Computed values

crystal, symmetry, case, functional, remark, result
chalcopyrite MgSiP2, -, "interstitial silicon, under the most favorable growth conditions for the defect", r²SCAN with HSE06 band edges, further charges may be stable, "defect formation energy ΔH_D,q (q = +4, E_F = E_V) 0.64 eV; defect formation energy ΔH_D,q (q = +3, E_F = E_V) 1.18 eV"
Mo4Nd2TlLiO16, #15, "niobium incorporated on the molybdenum sublattice, Wyckoff site 8f, x = 0.02, y = 0.06, z = 0.09, optimal growth conditions for forming this defect", r²SCAN with HSE06 band edges, further charges may be stable, "defect formation energy ΔH_D,q (q = 0, E_F = E_V) 1.33 eV; defect formation energy ΔH_D,q (q = -1, E_F = E_V) 2.48 eV"
Sc2YN3, #164, "scandium-on-yttrium antisite defect, under the most favorable growth conditions for the defect", r²SCAN with HSE06 band edges, -, "defect formation energy ΔH_D,q (q = 0, E_F = E_V) -0.08 eV"
Ag3NSeO3, R3c, "O on N's site, in equilibrium with the phases into which the crystal would decompose", r²SCAN with HSE06 band edges, "further charges may be stable; Its formation energy is below zero at every Fermi level, so either the crystal takes up this defect in bulk, or a competing phase that would limit it isn't listed", "defect formation energy ΔH_D,q (q = -1, E_F = E_V) 0.46 eV"